| compound | system | functional | remark | result |
|---|---|---|---|---|
| loss of one F atom from adsorbed MoF4 to the Mo(321) surface, leaving MoF3* and F* | - | harmonic transition-state theory on RPBE//rev-vdW-DF2 | - | log10 of the forward rate constant in s⁻¹ (200 °C) 12.6; log10 of the forward rate constant in s⁻¹ (300 °C) 12.7; log10 of the forward rate constant in s⁻¹ (400 °C) 12.8; log10 of the backward rate constant in s⁻¹ (300 °C, per site at unit coverages) 5.0 |
| IrH(PF3)4* fragmentation step giving IrH(PF3)3* + PF3* on an Ir(111) slab | - | harmonic transition-state theory on rev-vdW-DF2 | this method missed its lab check on barriers; no saddle, as the path falls straight to the products; further bonds break past the saddle | log10 of the forward rate constant in s⁻¹ (200 °C) 10.5; log10 of the forward rate constant in s⁻¹ (300 °C) 10.7; log10 of the forward rate constant in s⁻¹ (400 °C) 10.8; log10 of the backward rate constant in s⁻¹ (300 °C, per site at unit coverages) -17.7; log10 of the reaction probability per collision from the gas (300 °C) -1.8 |
| surface reaction MoI2* + H* → MoI* + HI* on the Si-terminated (112) surface of tetragonal MoSi2 | - | harmonic transition-state theory on rev-vdW-DF2 | this method missed its lab check on barriers; the saddle has no imaginary mode on a rigid slab | log10 of the forward rate constant in s⁻¹ (200 °C, per site at unit coverages) -6.7; log10 of the forward rate constant in s⁻¹ (300 °C, per site at unit coverages) -3.3; log10 of the forward rate constant in s⁻¹ (400 °C, per site at unit coverages) -0.8; log10 of the backward rate constant in s⁻¹ (300 °C, per site at unit coverages) 12.5 |
| *SiH3F → *SiH2F + *H on NiSi2(111) (Si-terminated) | - | harmonic transition-state theory on rev-vdW-DF2 | this method missed its lab check on barriers | log10 of the forward rate constant in s⁻¹ (200 °C) 4.7; log10 of the forward rate constant in s⁻¹ (300 °C) 6.0; log10 of the forward rate constant in s⁻¹ (400 °C) 6.8; log10 of the backward rate constant in s⁻¹ (300 °C, per site at unit coverages) 0.9; log10 of the reaction probability per collision from the gas (300 °C) -7.0 |
| dissociation of BN(C(CH3)(NCH3))(CH3)* into Me-amd* and B* on the Ru(10-15) surface | Me-amd: N,N'-dimethylacetamidinate | harmonic transition-state theory on rev-vdW-DF2 | this method missed its lab check on barriers | log10 of the forward rate constant in s⁻¹ (200 °C) 3.8; log10 of the forward rate constant in s⁻¹ (300 °C) 5.4; log10 of the forward rate constant in s⁻¹ (400 °C) 6.5; log10 of the backward rate constant in s⁻¹ (300 °C, per site at unit coverages) 5.5 |
| the reaction CCHCHCCHC* → CHCCHCHC* + C* on Rh(111) precovered with 3.0 I per nm² | 1.01 nm² cell | harmonic transition-state theory on rev-vdW-DF2 | this method missed its lab check on clean surfaces' barriers | log10 of the forward rate constant in s⁻¹ (200 °C) -1.1; log10 of the forward rate constant in s⁻¹ (300 °C) 1.4; log10 of the forward rate constant in s⁻¹ (400 °C) 3.1; log10 of the backward rate constant in s⁻¹ (300 °C, per site at unit coverages) 0.9 |
| the reaction CH3C* → CH2C* + H* on Al-terminated γ-TiAl(110) | - | harmonic transition-state theory on rev-vdW-DF2 | this method missed its lab check on barriers | log10 of the forward rate constant in s⁻¹ (200 °C) 4.3; log10 of the forward rate constant in s⁻¹ (300 °C) 5.7; log10 of the forward rate constant in s⁻¹ (400 °C) 6.6; log10 of the backward rate constant in s⁻¹ (300 °C, per site at unit coverages) 5.3 |
| reaction vtms* → Si(CH3)2(CHCH2)* + CH3* on Al-terminated θ-CuAl2(001) | vtms: vinyltrimethylsilane, SiC5H12 | harmonic transition-state theory on RPBE//rev-vdW-DF2 | - | log10 of the forward rate constant in s⁻¹ (200 °C) -5.6; log10 of the forward rate constant in s⁻¹ (300 °C) -2.4; log10 of the forward rate constant in s⁻¹ (400 °C) -0.2; log10 of the backward rate constant in s⁻¹ (300 °C, per site at unit coverages) -1.1; log10 of the reaction probability per collision from the gas (300 °C) -16.2 |
| *SiHI → *SiH + *I on Mo3Si(110) (Si-terminated) | - | harmonic transition-state theory on rev-vdW-DF2 | this method missed its lab check on barriers | log10 of the forward rate constant in s⁻¹ (200 °C) 12.1; log10 of the forward rate constant in s⁻¹ (300 °C) 12.2; log10 of the forward rate constant in s⁻¹ (400 °C) 12.3; log10 of the backward rate constant in s⁻¹ (300 °C, per site at unit coverages) 10.5 |
| *PF3 → *PF2 + *F on RuAl(100) (Al-terminated) | - | harmonic transition-state theory on r2SCAN+rVV10//rev-vdW-DF2 | the same calculation in rev-vdW-DF2 missed its lab check on barriers; an adsorbate has partly split; the saddle has no imaginary mode on a rigid slab | log10 of the forward rate constant in s⁻¹ (200 °C) 11.9; log10 of the forward rate constant in s⁻¹ (300 °C) 11.9; log10 of the forward rate constant in s⁻¹ (400 °C) 12.0 |
| the reaction Al(N(CH3)2)2(iPr-amd)* → Al(N(CH3)2)2* + iPr-amd* on Al/Co-terminated CoAl(110) | iPr-amd: N,N'-diisopropylacetamidinate | harmonic transition-state theory on optB88-vdW//rev-vdW-DF2 | the same calculation in rev-vdW-DF2 missed its lab check on barriers | log10 of the forward rate constant in s⁻¹ (200 °C) 10.2; log10 of the forward rate constant in s⁻¹ (300 °C) 10.5; log10 of the forward rate constant in s⁻¹ (400 °C) 10.7; log10 of the backward rate constant in s⁻¹ (300 °C, per site at unit coverages) 7.6; log10 of the reaction probability per collision from the gas (300 °C) 0.0 |
| HI* → H* + I* on Al/Sc-terminated Al3Sc(111) | - | harmonic transition-state theory on RPBE//rev-vdW-DF2 | the saddle is mainly another motion than the bond's breaking | log10 of the forward rate constant in s⁻¹ (200 °C) 12.2; log10 of the forward rate constant in s⁻¹ (300 °C) 12.4; log10 of the forward rate constant in s⁻¹ (400 °C) 12.5; log10 of the backward rate constant in s⁻¹ (300 °C, per site at unit coverages) -1.6; log10 of the reaction probability per collision from the gas (300 °C) -1.6 |
| reaction SiH2SiH2* → 2 SiH2* on Si/Ti-terminated C54-TiSi2(131) (axes a < b < c) | - | harmonic transition-state theory on optB88-vdW//rev-vdW-DF2 | the same calculation in rev-vdW-DF2 missed its lab check on barriers; the saddle has no imaginary mode on a rigid slab; the barrier may be too low, as DFT didn't follow the whole path | log10 of the forward rate constant in s⁻¹ (200 °C) 10.2; log10 of the forward rate constant in s⁻¹ (300 °C) 10.6; log10 of the forward rate constant in s⁻¹ (400 °C) 10.9; log10 of the backward rate constant in s⁻¹ (300 °C, per site at unit coverages) 3.0 |
| *TiI3 → *TiI2 + *I on Al3Ti(110) (Al-terminated) | - | harmonic transition-state theory on r2SCAN+rVV10//rev-vdW-DF2 | the same calculation in rev-vdW-DF2 missed its lab check on barriers | log10 of the forward rate constant in s⁻¹ (200 °C) 8.9; log10 of the forward rate constant in s⁻¹ (300 °C) 9.5; log10 of the forward rate constant in s⁻¹ (400 °C) 9.9; log10 of the backward rate constant in s⁻¹ (300 °C, per site at unit coverages) 10.4 |
| the reaction SiH2F2* → SiH2F* + F* on Si-terminated NbSi2(10-12) | - | harmonic transition-state theory on rev-vdW-DF2 | this method missed its lab check on barriers | log10 of the forward rate constant in s⁻¹ (200 °C) 7.0; log10 of the forward rate constant in s⁻¹ (300 °C) 8.0; log10 of the forward rate constant in s⁻¹ (400 °C) 8.7; log10 of the backward rate constant in s⁻¹ (300 °C, per site at unit coverages) 8.4; log10 of the reaction probability per collision from the gas (300 °C) -1.8 |
| the reaction Al(C2H5)(acac)* → Al(acac)* + C2H5* on Al/Ir-terminated IrAl(110) | acac: acetylacetonate | harmonic transition-state theory on r2SCAN+rVV10//rev-vdW-DF2 | the same calculation in rev-vdW-DF2 missed its lab check on barriers | log10 of the forward rate constant in s⁻¹ (200 °C) 5.5; log10 of the forward rate constant in s⁻¹ (300 °C) 7.2; log10 of the forward rate constant in s⁻¹ (400 °C) 8.4; log10 of the backward rate constant in s⁻¹ (300 °C, per site at unit coverages) 6.4 |
| cyclo[C(CHCH3)CHCHCHCH]* → cyclo[C(CHCH2)CHCHCHCH]* + H* on Ni-terminated δ-Ni2Si(100) (axes b < a < c) | - | harmonic transition-state theory on RPBE//rev-vdW-DF2 | - | log10 of the forward rate constant in s⁻¹ (200 °C) 5.1; log10 of the forward rate constant in s⁻¹ (300 °C) 6.4; log10 of the forward rate constant in s⁻¹ (400 °C) 7.4; log10 of the backward rate constant in s⁻¹ (300 °C, per site at unit coverages) 7.4; log10 of the reaction probability per collision from the gas (300 °C) -2.6 |
| reaction Ni(iPr-dad)2* → Ni(CH3CH(CH3)NCHCHNC(CH3)CH3)(iPr-dad)* + H* on Ni/Si-terminated NiSi(111) | iPr-dad: 1,4-diisopropyl-1,4-diazabutadiene | harmonic transition-state theory on optB88-vdW//rev-vdW-DF2 | the same calculation in rev-vdW-DF2 missed its lab check on barriers | log10 of the forward rate constant in s⁻¹ (200 °C) 9.4; log10 of the forward rate constant in s⁻¹ (300 °C) 10.1; log10 of the forward rate constant in s⁻¹ (400 °C) 10.6; log10 of the backward rate constant in s⁻¹ (300 °C, per site at unit coverages) -14.0; log10 of the reaction probability per collision from the gas (300 °C) 0.0 |
| reaction Ni(acac)2* + H* → Ni(acac)* + Hacac* on Al/Ni-terminated NiAl(110) | Hacac: acetylacetone (enol), acac: acetylacetonate | harmonic transition-state theory on r2SCAN+rVV10//rev-vdW-DF2 | the same calculation in rev-vdW-DF2 missed its lab check on barriers; only an estimate, as no saddle converged | log10 of the forward rate constant in s⁻¹ (200 °C, per site at unit coverages) -4.4; log10 of the forward rate constant in s⁻¹ (300 °C, per site at unit coverages) -1.4; log10 of the forward rate constant in s⁻¹ (400 °C, per site at unit coverages) 0.6; log10 of the backward rate constant in s⁻¹ (300 °C, per site at unit coverages) 6.1 |
| the reaction MoO(NH3)Cl3* → MoO(NH3)Cl2* + Cl* on Mo/N-terminated β-Mo2N(001) | - | harmonic transition-state theory on RPBE//rev-vdW-DF2 | - | log10 of the forward rate constant in s⁻¹ (200 °C) 7.1; log10 of the forward rate constant in s⁻¹ (300 °C) 8.2; log10 of the forward rate constant in s⁻¹ (400 °C) 8.9; log10 of the backward rate constant in s⁻¹ (300 °C, per site at unit coverages) 7.7 |
| CH2NH2(ads) → CH2NH(ads) + H(ads) on CoSi(100) with mixed Co/Si termination | - | harmonic transition-state theory on RPBE//rev-vdW-DF2 | - | log10 of the forward rate constant in s⁻¹ (200 °C) 0.0; log10 of the forward rate constant in s⁻¹ (300 °C) 2.3; log10 of the forward rate constant in s⁻¹ (400 °C) 4.0; log10 of the backward rate constant in s⁻¹ (300 °C, per site at unit coverages) 2.2 |